DFT results

an α-In2Se3-type monolayer of Al2SSe2 (S-Al-Se-Al-Se from the bottom), the polar form is the one with its fourfold metal below, in a form with sixfold metals and the middle anion off-centre, on the polar form's lattice; PBEsol (remark: not checked against measurements); energy relative to the polar form: 0.40 meV per 5-atom cell
an α-In2Se3-type monolayer of Ga2O3, in a form with sixfold metals and the middle anion centred (AbCaB), on the polar form's lattice; PBEsol (remark: not checked against measurements); energy relative to the polar form: 98.15 meV per 5-atom cell